DFT results

zinc-blende HgSe, (110) surface, 6.5 Å thick by r2SCAN -> mean distance to the nearest neighbour 2.627 Å, distance between the film's outermost nuclei 4.718 Å, shortest distance between two atoms 2.612 Å
CuMgS₂ (C2/m, No. 12), (100) surface, 6.7 Å thick by PBEsol -> surface energy 0.46 J/m2
MgZnHF3 (Cmcm) by PBE -> electron effective mass 0.93 m_e
Pb₂ZrTiO₆ (Pm, No. 6), substitutional N on the O site (NO) (next to 2 Zr), 1 out of 18 by HSEsol -> theoretical widest gap near the Fermi level 1.439 eV, theoretical gap between filled and empty levels 1.386 eV, net spin moment of the cell 1 μB, largest spin moment on one atom 0.541 μB
TiTaV2O8 (P2/m) by PW91 -> magnetic moment 0.25 μB/atom
MnSnSbAsO8 (Cm) by r2SCAN -> magnetic moment 0.42 μB/atom
W₂Mo₂SeSTe₆ (Cm, No. 8) by rev-vdW-DF2 -> formation energy -0.28 eV/atom
NiFe (R3̄m, No. 166), (101̄0) surface, 4.3 Å thick by PBEsol -> density of states within about 0.2 eV of the Fermi level 1.124 states/eV per atom, spin polarisation near the Fermi level -69.04 %, largest spin moment on one atom 2.844 μB
Zn2CdGa2GeO8 (Cm) by SevenNet-0 (machine-learned potential) -> shear modulus (Hill average) 36.02 GPa, Young's modulus (Hill average) 99.94 GPa, highest zone-centre vibration of the computed cell 666.2 cm⁻¹, energy of mixing from Cd3Ga2GeO8 and Zn3Ga2GeO8 in the Cm structure 18.75 meV/atom, Poisson's ratio (Hill average) 0.387, longitudinal speed of sound in a polycrystal 5.750 km/s
NbWS₂Se₂ (P6̄m2, No. 187), neutral missing W atom (VW), supercell of 24 atoms by LDA -> density of states within about 0.4 eV of the Fermi level 0.689 states/eV per atom
TiSi (Cmmm, No. 65), (010) surface, 16.8 Å thick by PBEsol -> density of states within about 0.2 eV of the Fermi level 0.664 states/eV per atom
TiTaSi4 (Amm2), (010) surface, 7.1 Å film by PBEsol -> mean distance to the nearest neighbour 2.467 Å, distance between the film's outermost nuclei 5.811 Å, shortest distance between two atoms 2.367 Å
SiO2 (P1), neutral O vacancy (site 6 of 8), 24-atom cell by HSE06 -> theoretical widest gap near the Fermi level 6.648 eV, theoretical gap between filled and empty levels 6.648 eV [observed: undoped SiO2 (quartz, P3121): band gap = 9.0 eV (approximate)]
ThOS (P4/nmm, No. 129), (100) surface, 3.9 Å thick by HSE06 -> electron affinity 2.74 eV
Li₃GaAl₂O₆ (C2/m, No. 12), neutral missing Li atom (VLi) (site 1 of 2), supercell of 36 atoms by PBE+D3 -> net spin moment of the cell 0.991 μB, largest spin moment on one atom 0.108 μB
GaAlAs2 (Cm), (010) surface, 6.0 Å film by LDA -> ionization potential 5.24 eV